Simulation summary

When a C vacancy near the interface of SiO2 on 4H-SiC(11-20) (distance to interface 2: 3.8 Å, within 4H-SiC, site coordination: 4 Si) is calculated with r²SCAN (remark: one site in one model; a metastable level in HSE06; a nearby site is lower; a lower state of another sort isn't counted; includes a wider rearrangement of the stack; the same calculation in HSE06 missed its lab check), the (+1/0) charge transition level above the VBM of 4H-SiC is 0.71 eV.